Computed values

| Crystal | Space group | Theory | Remark | Formation energy per atom [eV/atom] |
|---|---|---|---|---|
| ZrTiMo2C4 | C2/m, #12 | r²SCAN | - | -0.55 |
| HfScGe2Sb2 | Imma, #74 | TM | doubtful: it includes the strain energy of another functional's geometry | -0.62 |